Simulation summary

r2SCAN+rVV10 gives YCuIn (space group P-62m, No. 189) a ΔE_f of -0.51 eV per atom.
DFT (r2SCAN) gives Y2Tc2C3 (space group C2/m, No. 12) a ΔE_f of -0.45 eV per atom.
r2SCAN0 gives Dy3TaO7 (space group C222_1, No. 20) a ΔE_f of -3.79 eV per atom.
DFT-PBEsol predicts that Cs6SiS4 (space group P63mc) has a ΔE_f of -0.94 eV per atom.
r2SCAN+rVV10 gives niobium tetrachloride (NbCl4) (space group C2/m, No. 12) a ΔE_f of -1.62 eV per atom. Measurements on it find a formation enthalpy of -694.5 kJ/mol (298 K).
r2SCAN+rVV10 gives LuMoO4 (space group C2/c, No. 15) a ΔE_f of -2.95 eV per atom.
HSEsol predicts that Mg2Si2As3P (space group C2, No. 5) has a ΔE_f of -0.42 eV per atom.
r2SCAN+rVV10 gives ordered Mg0.2Zn0.8Te (space group I-4m2, No. 119) a ΔE_f of -0.62 eV per atom.
DFT (r2SCAN) gives Tl3P11 (space group Cm) a ΔE_f of 0.01 eV per atom.
DFT (r2SCAN) gives Ge2Te3 (space group C2, No. 5) a ΔE_f of -0.05 eV per atom.
HSEsol predicts that Hg2CdTeSe2 (space group I-4m2, No. 119) has a ΔE_f of -0.42 eV per atom.
DFT (r2SCAN) gives Sc2TcSi2 (space group P4/mbm, No. 127) a ΔE_f of -0.82 eV per atom.
DFT (r2SCAN) predicts that PdCd2Ga (space group F-43m, No. 216) has a ΔE_f of -0.14 eV per atom.
DFT (r2SCAN) gives CaNb2O4 (space group Pbcn, No. 60) a ΔE_f of -2.91 eV per atom.
hybrid DFT (HSE06) gives Ba8Zr3Sb4O24 (space group P-3m1, No. 164) a ΔE_f of -2.63 eV per atom.
r2SCAN+rVV10 predicts that Sr(SH)Br (space group P6_3mc, No. 186) has a ΔE_f of -1.56 eV per atom.
DFT (r2SCAN) gives Li4Ba3Sn8 (space group C2/m, No. 12) a ΔE_f of -0.59 eV per atom.
r2SCAN+rVV10 gives rock-salt strontium selenide (space group Fm-3m, No. 225) a ΔE_f of -2.39 eV per atom. As measured, SrSe (Fm-3m) has a formation enthalpy of -385.8 kJ/mol (298 K).
DFT (r2SCAN) predicts that CaCoC (space group P2_1/c, No. 14) has a ΔE_f of -0.12 eV per atom.
DFT (r2SCAN) predicts that Na2SiO3 (space group Cmc21) has a ΔE_f of -2.56 eV per atom. When Na2SiO3 (Cmc21) is measured, the formation enthalpy is -1561.5 kJ/mol (orthorhombic, 298 K).
DFT (r2SCAN) predicts that ScPtGa (space group Pnma, No. 62) has a ΔE_f of -1.15 eV per atom.
r2SCAN+rVV10 predicts that struvite-type TlMgPO4·6H2O has a ΔE_f of -1.47 eV per atom.
hybrid DFT (HSE06) gives Mg2ZnO3 (space group P-3m1) a ΔE_f of -2.34 eV per atom.
DFT (r2SCAN) gives Y6IrCd5 (space group Immm, No. 71) a ΔE_f of -0.49 eV per atom.
hybrid DFT (HSE06) predicts that BaTiOF4 (space group Pbcn) has a ΔE_f of -3.72 eV per atom.
DFT (r2SCAN) gives ZrNbO4F (space group Cc, No. 9) a ΔE_f of -3.27 eV per atom.
DFT (r2SCAN) gives Sc6Te2S (space group P2_1/c, No. 14) a ΔE_f of -1.03 eV per atom.
r2SCAN+rVV10 gives Sr2Pd3Bi5 (space group Cmc2_1, No. 36) a ΔE_f of -0.56 eV per atom.
HSE06+D3 predicts that Cu2CdSnTe4 (space group I-42m, No. 121) has a ΔE_f of -0.25 eV per atom.
HSE06+D3 predicts that HgSb4Te7 (space group P-3m1, No. 164) has a ΔE_f of -0.12 eV per atom.
DFT (r2SCAN) gives NaMn2(PO4)(P2O7) (space group C2/c, No. 15) a ΔE_f of -2.32 eV per atom.
r2SCAN0 gives trirutile lithium hexafluorotitanate a ΔE_f of -3.61 eV per atom.